Computed values

r²SCAN run on Fe₄NiPt₅ (P4/mmm) finished: ρ = 15.2 g/cc